Calculated properties

formula, symmetry, method, r2SCAN electron mean free path at 300 K [nm]
V2C, P-3m1, "phonons alone in r2SCAN, at 300 K", 10.5
Sc5SbTe4, R-3m, "phonons alone in r2SCAN, at 300 K", 5.4
Sr₃Cu₂Ge₃, No. 63, "phonons alone in r2SCAN, at 300 K", 3.3
Zr2TaC3, C2/m, "phonons alone in r2SCAN, at 300 K", 7.7